Simulation summary

Within DFT-PBEsol, Zn4Ni3Li2 (P-3m1) is found to have a formation enthalpy of -0.2 eV atom⁻¹.
Within DFT-r2SCAN, LiNbO3-type SnMnO3 is found to have a formation enthalpy of -1.9 eV atom⁻¹.